Computed values

Formula	Space group	Functional	ΔE$_{f}$ [eV atom⁻¹]
rhombohedral Cd1 In1 Sb1 Te1	R3m	SevenNet-0+D3(BJ) (machine-learned potential)	-0.19
monoclinic Br2 C1 O1 S1	P2$_{1}$/c	HSE06+D3(BJ)	-0.42
tetragonal Cu2 Nb1 Pt5	I4/mmm	DFT-r2SCAN	-0.46
trigonal Cd2 Hg2 S1 Se3	P3m1	DFT-PBEsol	-0.37